First-principles data

compound & case & theory & remark & length of the shortest Al–Se bond at the 4-coordinated Al site [Å] & d_max(Al–Se) for 4-coordinated Al [Å] & length of the shortest Ga–Se bond at the 6-coordinated Ga site [Å] & d_max(Ga–Se) for 6-coordinated Ga [Å] \\
\hline
an α-In2Se3-type monolayer of AlGaSe3 (Se-Al-Se-Ga-Se from the bottom) & relaxed from a polar start, fourfold metal below and sixfold above & r2SCAN+rVV10 & not checked against measurements; another form is lower than the polar one & 2.30 & 2.44 & 2.50 & 2.72 \\